DFT results

ZrMnAs2 (P4/nmm); DFT (r2SCAN); bulk modulus K 110 GPa